Simulation summary

With r2SCAN meta-GGA, we obtain for a Ga atom (bonded to 4 O; 2.44 Å from the defect) at interstitial H (charge -1; as a hydroxyl; nearest metals Ga at 2.4 Å, In at 2.5 Å, In at 2.7 Å, In at 2.9 Å and In at 3.1 Å) in amorphous InGaZnO4 (remark: not checked against measurements; a learned potential made the glass; metals trap two of the electrons, and in HSE06 such forms are almost never as stable as charge +1; includes a lasting rearrangement of the glass; without the cell's charged background, about 0.2 eV higher per unit of positive charge; with the core hole its sign may differ) a Ga 1s binding energy shift without final-state effects, relative to the Ga average in the defect-free film of 0.31 eV and an initial-state Ga 1s core-level shift (CLS) from the same atom's binding energy in the pristine structure of 0.27 eV.